DFT results

Formula & Space group & System & Theory & Remark & Result \\
\hline
trigonal Ga$_{4}$Al$_{2}$SbAs$_{5}$ & P3m1 & - & MACE-MPA-0 (machine-learned potential) & - & polycrystalline shear modulus in the Voigt-Reuss-Hill approximation 30.39 GPa; Hill-averaged Young's modulus 78.90 GPa; single-crystal elastic constant C11 106.8 GPa; single-crystal elastic constant C12 48.66 GPa; single-crystal elastic constant C13 35.22 GPa; single-crystal elastic constant C33 135.4 GPa \\
tetragonal ordered GaP$_{0.2}$As$_{0.8}$ & I$\bar{4}$m2 & - & MACE-MPA-0 (machine-learned potential) & - & polycrystalline shear modulus in the Voigt-Reuss-Hill approximation 36.56 GPa; Hill-averaged Young's modulus 93.15 GPa; single-crystal elastic constant C11 126.3 GPa; single-crystal elastic constant C12 30.28 GPa; single-crystal elastic constant C13 52.64 GPa; single-crystal elastic constant C33 94.96 GPa \\
cubic ScTaC$_{2}$ & Fd$\bar{3}$m & - & PET-OMAD-S (machine-learned potential) & - & polycrystalline shear modulus in the Voigt-Reuss-Hill approximation 166.9 GPa; Hill-averaged Young's modulus 401.3 GPa; maximum phonon frequency at Γ (simulation cell) 708.9 cm-1; energy difference ΔE with respect to the R$\bar{3}$m ordered configuration 1.831 meV/atom \\
In3PAsSb & Cm & - & GGA-PBEsol & doubtful & polycrystalline shear modulus in the Voigt-Reuss-Hill approximation 25.63 GPa; Hill-averaged Young's modulus 66.32 GPa; Poisson's ratio (Hill) 0.294; H$_{V}$ (empirical estimate) 3.869 GPa; polycrystalline longitudinal sound velocity 4.024 km/s; aggregate shear-wave velocity V$_{S}$ 2.173 km/s \\
tetragonal Fe$_{2}$PtNi$_{5}$ & P4/mmm & - & EAM (force field) & - & polycrystalline shear modulus in the Voigt-Reuss-Hill approximation 63.68 GPa; Hill-averaged Young's modulus 170.3 GPa; single-crystal elastic constant C11 218.5 GPa; single-crystal elastic constant C12 158.3 GPa; single-crystal elastic constant C13 153.7 GPa; single-crystal elastic constant C33 203.0 GPa \\
Fe2CoNi & P-6m2 & - & SevenNet-0 (machine-learned potential) & - & polycrystalline shear modulus in the Voigt-Reuss-Hill approximation 60.21 GPa; Hill-averaged Young's modulus 163.7 GPa; single-crystal elastic constant C11 262.6 GPa; single-crystal elastic constant C12 167.6 GPa; single-crystal elastic constant C13 124.2 GPa; single-crystal elastic constant C33 397.7 GPa \\
InGaAl2O6 & R3 & - & MACE-MPA-0 (machine-learned potential) & - & polycrystalline shear modulus in the Voigt-Reuss-Hill approximation 94.83 GPa; Hill-averaged Young's modulus 244.8 GPa; single-crystal elastic constant C11 356.9 GPa; single-crystal elastic constant C12 149.6 GPa; single-crystal elastic constant C13 108.5 GPa; single-crystal elastic constant C33 319.1 GPa \\
SnSi3 & P-4m2 & - & GFN1-xTB (tight binding) & - & polycrystalline shear modulus in the Voigt-Reuss-Hill approximation 32.23 GPa; Hill-averaged Young's modulus 85.30 GPa; single-crystal elastic constant C11 127.0 GPa; single-crystal elastic constant C12 45.80 GPa; single-crystal elastic constant C13 65.31 GPa; single-crystal elastic constant C33 116.9 GPa \\
orthorhombic ordered Sn$_{0.5}$Si$_{0.5}$O$_{2}$ & Cmmm & cell parameters taken from SnGeO$_{4}$ & PET-OMat-S (machine-learned potential) & - & polycrystalline shear modulus in the Voigt-Reuss-Hill approximation 89.78 GPa; Hill-averaged Young's modulus 221.1 GPa \\
orthorhombic TiGeO$_{4}$ & Cmmm & cell parameters taken from SnGeO$_{4}$ & PBEsol+U & - & polycrystalline shear modulus in the Voigt-Reuss-Hill approximation 106.9 GPa; Hill-averaged Young's modulus 263.8 GPa \\
tetragonal Cs$_{2}$SbNbO$_{6}$ & P4/mmm & - & GGA-PBE & doubtful & polycrystalline shear modulus in the Voigt-Reuss-Hill approximation 93.06 GPa; Hill-averaged Young's modulus 220.3 GPa; single-crystal elastic constant C11 240.3 GPa; single-crystal elastic constant C12 64.73 GPa; single-crystal elastic constant C13 55.09 GPa; single-crystal elastic constant C33 215.7 GPa \\
1T-HfSe2 & P-3m1 & - & rev-vdW-DF2 & - & polycrystalline shear modulus in the Voigt-Reuss-Hill approximation 24.39 GPa; Hill-averaged Young's modulus 59.51 GPa; single-crystal elastic constant C11 121.7 GPa; single-crystal elastic constant C12 24.49 GPa; single-crystal elastic constant C13 9.57 GPa \\
tetragonal diindium pentatelluride & I4/m & - & RPBE & - & polycrystalline shear modulus in the Voigt-Reuss-Hill approximation 3.73 GPa; Hill-averaged Young's modulus 9.50 GPa; single-crystal elastic constant C11 19.47 GPa; single-crystal elastic constant C12 -6.25 GPa; single-crystal elastic constant C13 2.83 GPa \\
monoclinic Hf$_{3}$NbO$_{8}$ & P2/m & - & MACE-MPA-0 (machine-learned potential) & - & polycrystalline shear modulus in the Voigt-Reuss-Hill approximation 88.00 GPa; Hill-averaged Young's modulus 231.6 GPa; Poisson's ratio (Hill) 0.316; polycrystalline longitudinal sound velocity 6.293 km/s; aggregate shear-wave velocity V$_{S}$ 3.264 km/s; elastic Debye temperature θ$_{D}$ 466.6 K \\
FeCo7 & Cmm2 & - & EAM (force field) & - & polycrystalline shear modulus in the Voigt-Reuss-Hill approximation 60.22 GPa; Hill-averaged Young's modulus 162.7 GPa; Poisson's ratio (Hill) 0.350; polycrystalline longitudinal sound velocity 5.479 km/s; aggregate shear-wave velocity V$_{S}$ 2.629 km/s; elastic Debye temperature θ$_{D}$ 393.8 K \\
rhombohedral InScO$_{3}$ & R32 & - & MACE-MPA-0+D3(BJ) (machine-learned potential) & - & polycrystalline shear modulus in the Voigt-Reuss-Hill approximation 69.86 GPa; Hill-averaged Young's modulus 183.8 GPa; single-crystal elastic constant C11 278.0 GPa; single-crystal elastic constant C12 140.1 GPa; single-crystal elastic constant C13 111.2 GPa; single-crystal elastic constant C33 229.7 GPa \\
orthorhombic Cd$_{2}$HgSe$_{3}$ & Imm2 & - & SevenNet-0 (machine-learned potential) & - & polycrystalline shear modulus in the Voigt-Reuss-Hill approximation 11.71 GPa; Hill-averaged Young's modulus 32.25 GPa; Poisson's ratio (Hill) 0.377; polycrystalline longitudinal sound velocity 3.133 km/s; aggregate shear-wave velocity V$_{S}$ 1.391 km/s; elastic Debye temperature θ$_{D}$ 149.9 K \\
monoclinic WNbMo$_{2}$ & P2/m & - & SevenNet-l3i5 (machine-learned potential) & - & polycrystalline shear modulus in the Voigt-Reuss-Hill approximation 54.86 GPa; Hill-averaged Young's modulus 153.2 GPa; Poisson's ratio (Hill) 0.396; polycrystalline longitudinal sound velocity 5.198 km/s; aggregate shear-wave velocity V$_{S}$ 2.157 km/s; elastic Debye temperature θ$_{D}$ 285.4 K \\
trigonal Hg$_{6}$S$_{3}$Se$_{2}$Te & P3m1 & - & Stillinger-Weber (force field) & - & polycrystalline shear modulus in the Voigt-Reuss-Hill approximation 18.97 GPa; Hill-averaged Young's modulus 51.17 GPa; single-crystal elastic constant C11 80.88 GPa; single-crystal elastic constant C12 44.55 GPa; single-crystal elastic constant C13 41.65 GPa; single-crystal elastic constant C33 89.83 GPa \\
MgCd3Mn4O8 & P3m1 & - & CHGNet 0.3.0 (machine-learned potential) & not the ground state & polycrystalline shear modulus in the Voigt-Reuss-Hill approximation 18.34 GPa; Hill-averaged Young's modulus 50.81 GPa; single-crystal elastic constant C11 99.98 GPa; single-crystal elastic constant C12 62.84 GPa; single-crystal elastic constant C13 59.88 GPa; single-crystal elastic constant C33 99.00 GPa \\
Zn2STe & P3m1 & - & GGA-PBEsol & - & polycrystalline shear modulus in the Voigt-Reuss-Hill approximation 27.07 GPa; Hill-averaged Young's modulus 70.66 GPa; single-crystal elastic constant C11 98.24 GPa; single-crystal elastic constant C12 43.47 GPa; single-crystal elastic constant C13 36.51 GPa \\
trigonal YGa$_{2}$N$_{3}$ & P$\bar{3}$m1 & - & PET-MAD-S 1.6+D3(BJ) (machine-learned potential) & - & polycrystalline shear modulus in the Voigt-Reuss-Hill approximation 101.6 GPa; Hill-averaged Young's modulus 263.3 GPa; single-crystal elastic constant C11 392.0 GPa; single-crystal elastic constant C12 161.6 GPa; single-crystal elastic constant C13 97.94 GPa; single-crystal elastic constant C33 439.8 GPa \\
cubic MgCdAl$_{4}$O$_{8}$ & F$\bar{4}$3m & - & GGA-PBEsol & - & polycrystalline shear modulus in the Voigt-Reuss-Hill approximation 81.52 GPa; Hill-averaged Young's modulus 213.9 GPa; single-crystal elastic constant C11 253.7 GPa; single-crystal elastic constant C12 157.9 GPa; single-crystal elastic constant C44 116.4 GPa \\
tetragonal ScSr$_{2}$NbO$_{6}$ & P4/mmm & - & GGA-PBEsol & - & polycrystalline shear modulus in the Voigt-Reuss-Hill approximation 90.05 GPa; Hill-averaged Young's modulus 227.8 GPa; single-crystal elastic constant C11 343.4 GPa; single-crystal elastic constant C12 80.77 GPa; single-crystal elastic constant C13 75.88 GPa \\